Computed values

compound & space group & functional & diffusion Monte Carlo cohesive energy [eV atom⁻¹] \\
\hline
ScSbO3 & R-3, No. 148 & diffusion Monte Carlo on cohesion (with LDA's fixed nodes) & 5.55 \\